{"formula": "PbSc2ZrS6", "sg": "C2/m", "xc": "r2SCAN+rVV10", "compression modulus [GPa]": 49}
{"formula": "A15 Zr₃Au", "xc": "r2SCAN meta-GGA", "compression modulus [GPa]": 124}
{"formula": "CuMg₁₁Ni₁₂O₂₄", "sg": "#8", "xc": "r2SCAN+U", "compression modulus [GPa]": 189}
{"formula": "Ca2As2O7", "sg": "P41212", "xc": "r2SCAN meta-GGA", "compression modulus [GPa]": 93}